Simulation summary

- amorphous Zr0.8Hf0.2O2 on 4H-SiC: r2SCAN with hybrid band edges (remark: a learned potential made the glass) valence band discontinuity (barrier for holes) 2.055 eV
- crystalline Mo$_{3}$Y on top of a-ZrO$_{2}$: r2SCAN with HSE06 band edges (remark: a learned potential made the glass; doubtful) φ$_{Bp}$ 4.319 eV
- Os$_{3}$V on top of a-SiO$_{2}$: r2SCAN with HSE06 band edges (remark: a learned potential made the glass; doubtful) φ$_{Bp}$ 4.844 eV
- a-Al$_{0.7}$Zr$_{0.3}$O$_{1.2}$N$_{0.3}$/4H-SiC: r2SCAN with hybrid band edges (remark: a learned potential made the glass) valence band discontinuity (barrier for holes) 1.445 eV